Simulation summary

Ta2SnO6 (No. 15), uniaxial strain ∥ [010]: +2% by r²SCAN+D3(BJ)-ATM → strain-induced change in total energy 2.520 meV per atom, uniaxial stress σ (positive in tension) 3.192 GPa
V8Ta (No. 139), (001) biaxial strain, ε = +0.75% by MACE-MPA-0 (machine-learned potential) → strain-induced change in total energy 1.203 meV per atom, average in-plane stress (σxx + σyy)/2 (tensile > 0) 1.832 GPa
Mo4Te7Se (No. 8), (100) plane strained biaxially by -3.6%, remaining dimensions unchanged by rev-vdW-DF2 → strain-induced change in total energy 36.04 meV per atom, average in-plane stress (σxx + σyy)/2 (tensile > 0) -6.890 GPa
RuO2 (P42/mnm), +4.5% shear strain between [100] and [001] by MACE-MPA-0 (machine-learned potential) → strain-induced change in total energy 5.748 meV per atom, τ 3.730 GPa
ZrFeCo4 (F-43m), -3.6% biaxial strain in the (001) plane by DFT (PBEsol) → strain-induced change in total energy 32.43 meV per atom, average in-plane stress (σxx + σyy)/2 (tensile > 0) -11.94 GPa
monoclinic barium bismuth oxide (No. 12), uniaxial strain ∥ [001]: +4.5% by r2SCAN meta-GGA → strain-induced change in total energy 15.82 meV per atom, uniaxial stress σ (positive in tension) 7.050 GPa
Sc4C3 (No. 220), (110) plane strained biaxially by -2.4%, remaining dimensions unchanged by r²SCAN-L → strain-induced change in total energy 15.97 meV per atom, average in-plane stress (σxx + σyy)/2 (tensile > 0) -7.748 GPa
PtAg3Cu4 (No. 25), (100) biaxial strain, ε = +1% by EAM (force field) → strain-induced change in total energy 0.650 meV per atom, average in-plane stress (σxx + σyy)/2 (tensile > 0) 0.682 GPa
kesterite copper zinc tin selenide (No. 82), uniaxial strain ∥ [100]: -3% by vdW-DF2 → strain-induced change in total energy 2.434 meV per atom, uniaxial stress σ (positive in tension) -0.942 GPa
tetradymite (Bi2Te2S), sheared by +6.75% between the [1-100] and [0001] axes by r²SCAN+D3(BJ) → strain-induced change in total energy 4.855 meV per atom, τ 0.538 GPa
MgCd4O5 (No. 87), uniaxial strain ∥ [100]: -2% by MACE-MPA-0 (machine-learned potential) → strain-induced change in total energy 2.043 meV per atom, uniaxial stress σ (positive in tension) -2.602 GPa
Cd4HgS4Te (Cm), +1.6% biaxial strain in the (001) plane by Stillinger-Weber (force field) → strain-induced change in total energy 4.334 meV per atom, average in-plane stress (σxx + σyy)/2 (tensile > 0) 1.626 GPa
Al8PAs5Sb2 (No. 160), (11-20) biaxial strain, ε = -0.5% by PET-OMat-S (machine-learned potential) → strain-induced change in total energy 0.549 meV per atom, average in-plane stress (σxx + σyy)/2 (tensile > 0) -0.695 GPa
2H-copper(I) aluminate (No. 194), (10-10) biaxial strain, ε = +0.5% by AM05 → strain-induced change in total energy 0.733 meV per atom, average in-plane stress (σxx + σyy)/2 (tensile > 0) 2.311 GPa
HfTiZr4Si4 (No. 83), (001) plane strained biaxially by +2%, remaining dimensions unchanged by PET-OMat-S (machine-learned potential) → strain-induced change in total energy 13.72 meV per atom, average in-plane stress (σxx + σyy)/2 (tensile > 0) 5.706 GPa
4H-germanium (No. 194), sheared by +1.5% between the [11-20] and [1-100] axes by Tersoff (force field) → strain-induced change in total energy 0.930 meV per atom, τ 0.881 GPa
stannite Cu2HgGeS4, (110) biaxial strain, ε = -3% by DFT (PBEsol) → strain-induced change in total energy 15.37 meV per atom, average in-plane stress (σxx + σyy)/2 (tensile > 0) -4.266 GPa
LaTaN2O (Fmmm), +1% biaxial strain in the (100) plane by r2SCAN meta-GGA → strain-induced change in total energy 3.931 meV per atom, average in-plane stress (σxx + σyy)/2 (tensile > 0) 4.983 GPa
zircon-type lanthanum orthovanadate, uniaxial strain ∥ [100]: -1% by r2SCAN meta-GGA → strain-induced change in total energy 0.974 meV per atom, uniaxial stress σ (positive in tension) -1.813 GPa
Ag2O3 (silver sesquioxide) (No. 43), sheared by +2.25% between the [010] and [001] axes by DFT (PBEsol) → strain-induced change in total energy 0.976 meV per atom, τ 1.124 GPa
Ti2TaAl3 (Cmmm), -1.2% uniaxial strain along [100] by PET-MAD-S 1.6 (machine-learned potential) → strain-induced change in total energy 0.546 meV per atom, uniaxial stress σ (positive in tension) -0.853 GPa
Ga5Al2P4Sb3 (No. 160), (10-10) plane strained biaxially by +2.4%, remaining dimensions unchanged by DFT (PBEsol) → strain-induced change in total energy 12.52 meV per atom, average in-plane stress (σxx + σyy)/2 (tensile > 0) 3.417 GPa
Ni7Mg (No. 225), (001) biaxial strain, ε = -0.5% by EAM (force field) → strain-induced change in total energy 0.215 meV per atom, average in-plane stress (σxx + σyy)/2 (tensile > 0) -0.557 GPa
TaV5Rh2 (No. 115), (001) biaxial strain, ε = +1% by r2SCAN meta-GGA → strain-induced change in total energy 4.032 meV per atom, average in-plane stress (σxx + σyy)/2 (tensile > 0) 4.753 GPa